Computed values

- cubic CaPt2Cd (#225): DFT (PBEsol) volume per atom 18.3 Å³/atom